Task: estimate the DD-PBE0 on HSE06 geometries result for a Ge-on-Si substitution complexed with a C-on-O substitution (Ge_Si–C_O) in low quartz (silica) (charge 0, spin 1, about C1 symmetry, nucleus: O with 2 Si at 1.61 to 1.62 Å, 2.78 Å from the atom with the most spin).
Answer: isotropic ¹⁷O hyperfine coupling a -2.49 MHz, axial ¹⁷O hyperfine coupling b (A∥ = a + 2b) -2.17 MHz, quadrupole coupling eQVzz/h of ¹⁷O -5.29 MHz and net spin on the atom (in its Voronoi cell) 0.027 electrons